DFT results

compound & symmetry & theory & Debye temperature Θ_D from the average sound velocity [K] \\
\hline
Sr₃Al₂Sn₄ & No. 12 & GGA-PBEsol & 231.6 \\
Sr₂Au₃Ag & No. 8 & GGA-PBEsol & 170.2 \\